Simulation summary

r2SCAN+rVV10 predicts that STe5Y4 (space group C2/m, monoclinic) has a bulk modulus of 37 GPa.
r2SCAN gives DyFe6Ge6 (space group Cmcm) a bulk modulus of 129 GPa.
r2SCAN+U predicts that Cs3Cu4O32S8Sr (space group P1, triclinic) has a bulk modulus of 38 GPa.
r2SCAN gives monoclinic CaO6Sr2W a bulk modulus of 127 GPa.